DFT results

Within PBEsol, Sn2HfSiO8 in I-4m2, no. 119 (remark: without LO-TO splitting) is found to have an ω_max(Γ) of 928 cm-1.
Within r2SCAN, ordered Cd0.5Hg0.5S0.25Se0.75 in P3m1, no. 156 (remark: without LO-TO splitting) is found to have an ω_max(Γ) of 264 cm-1.
ordered Hf0.5Zr1.5Ag in P4mm, no. 99 was studied in PET-OMAD-S (machine-learned potential) (remark: without LO-TO splitting), where its ω_max(Γ) equals 197 cm-1.
GeTe2 (germanium ditelluride) in Pbcn, no. 60 was studied in PBEsol (remark: without LO-TO splitting), where its ω_max(Γ) equals 155 cm-1.